First-principles data

We ran DFT-HSE06 on the Cl$_{\mathrm{S}}$-C$_{\mathrm{S}}$ complex in 2H-molybdenum disulfide (2H polytype, at the measured lattice, charge +1, C3v symmetry) and found that its mean distance from C to 3 Mo neighbours (for the defect's C) is 2.002 Å.